{"compound": "Sc₂InS", "space_group": "R-3m", "method": "r2SCAN meta-GGA", "mean Bader charge on scandium atoms [e]": 1.50, "mean Bader charge on indium atoms [e]": -1.31, "mean Bader charge on sulfur atoms [e]": -1.69}
{"compound": "Gd₄CoI₅", "space_group": "P-1", "method": "r2SCAN+rVV10", "mean Bader charge on gadolinium atoms [e]": 1.42, "mean Bader charge on cobalt atoms [e]": -2.14, "mean Bader charge on iodine atoms [e]": -0.71}
{"compound": "UFe₈Al₄", "space_group": "I4/mmm", "method": "r2SCAN meta-GGA", "mean Bader charge on uranium atoms [e]": 1.28, "mean Bader charge on iron atoms [e]": -0.56, "mean Bader charge on aluminum atoms [e]": 0.80}
{"compound": "NaTlCa₂Cl₈", "space_group": "P2/m", "method": "r2SCAN+rVV10", "mean Bader charge on sodium atoms [e]": 0.89, "mean Bader charge on thallium atoms [e]": 1.44, "mean Bader charge on calcium atoms [e]": 1.60, "mean Bader charge on chlorine atoms [e]": -0.69}
{"compound": "CaZn₅Ga₇", "space_group": "Imm2", "method": "r2SCAN meta-GGA", "mean Bader charge on calcium atoms [e]": 1.37, "mean Bader charge on zinc atoms [e]": -0.04, "mean Bader charge on gallium atoms [e]": -0.17}
{"compound": "C₁₂H₈O₄", "space_group": "C2/c", "method": "r2SCAN+rVV10", "mean Bader charge on carbon atoms [e]": 0.26, "mean Bader charge on hydrogen atoms [e]": 0.22, "mean Bader charge on oxygen atoms [e]": -1.23}
{"compound": "Hf₄GaGe₇", "space_group": "I-4m2", "method": "r2SCAN meta-GGA", "mean Bader charge on hafnium atoms [e]": 1.48, "mean Bader charge on gallium atoms [e]": -0.23, "mean Bader charge on germanium atoms [e]": -0.81}
{"compound": "ordered Cs₁.₅Rb₀.₅TlF₃", "space_group": "C2/m", "method": "r2SCAN meta-GGA", "mean Bader charge on cesium atoms [e]": 0.89, "mean Bader charge on rubidium atoms [e]": 0.89, "mean Bader charge on thallium atoms [e]": 0.82, "mean Bader charge on fluorine atoms [e]": -0.87}